Within DFT-r2SCAN, an atomically thin sheet of ZrS₂ is found to have a lattice constant a of 3.688 Å, a ⟨dNN⟩ of 2.568 Å and a geometric thickness (center to center of the outermost atoms) of 2.872 Å.